monoclinic N₃SO₂F (Cc, no. 9) (P = 1 GPa) was studied in r2SCAN+D3(BJ), where its cell volume per atom equals 13.0 Å^3/atom. Within MS-PBEl, hexagonal Ta₄Pt₃ (P6/mmm, no. 191) is found to have a D(E) averaged from about 0.2 eV below to about 0.2 eV above EF of 0.542 states/eV per atom. Y2B2O4SeS (Cm) was studied in HSE06, where its calculated bandgap equals 3.53 eV. orthorhombic Sc₂YN₃ (Pmmn, no. 59) was studied in B1WC (remark: doubtful), where its calculated lowest direct band-gap energy E_dir equals 0.897 eV. rhombohedral CsZn₂BO₃Cl₂ (R32, no. 155) was studied in evGW@r2SCAN, where its calculated bandgap equals 7.55 eV. Au2Al2Se3Te (C2) (at 6 GPa) was studied in PBEsol, where its lowest optical phonon frequency at Γ (imaginary shown as negative) equals 44.65 cm⁻¹. cubic CdSc₃N (Pm3̄m, no. 221) (keeping the MgSc₃N lattice) was studied in PBEsol (remark: without LO-TO splitting), where its highest-frequency Γ mode without LO–TO splitting equals 407 cm⁻¹. Within PBEsol, tetragonal La₂P (I4₁/amd, no. 141) is found to have an intrinsic resistivity at 300 K of 57.2 μΩ-cm. Within r²SCAN, tetragonal Ag₂CuAuGa₈ (I4/mmm, no. 139) is found to have a calculated bandgap of 0.00 eV. Within MACE-MPA-0 (machine-learned potential), tetragonal Ta₄WRu₃ (P4/mmm, no. 123) is found to have an elastic stiffness constant C44 of 69.86 GPa and a ν_VRH of 0.380. Within r²SCAN, rhombohedral LaNiGe₂ (R3̄m, no. 166) (remark: without LO-TO splitting) is found to have a highest-frequency Γ mode without LO–TO splitting of 226 cm⁻¹. Within PBEsol, orthorhombic Cd₃Se₂Te (Pmm2, no. 25) (remark: without LO-TO splitting) is found to have a highest-frequency Γ mode without LO–TO splitting of 188 cm⁻¹. Mg2Zr2Zn (I4/mmm) was studied in PBEsol (remark: without LO-TO splitting), where its highest-frequency Γ mode without LO–TO splitting equals 259 cm⁻¹. monoclinic Li₂InAlSeS₃ (Cm, no. 8) was studied in r²SCAN (remark: doubtful), where its directionally averaged hole effective mass (harmonic mean) equals 1.345 m0. Within r²SCAN, monoclinic YTl₂BiSeS₃ (Pm, no. 6) (remark: without LO-TO splitting) is found to have a highest-frequency Γ mode without LO–TO splitting of 248 cm⁻¹. cubic NaLaAuSb (F4̄3m, no. 216) (keeping the NaLaAuBi lattice) was studied in SCAN, where its calculated lowest direct band-gap energy E_dir equals 0.684 eV.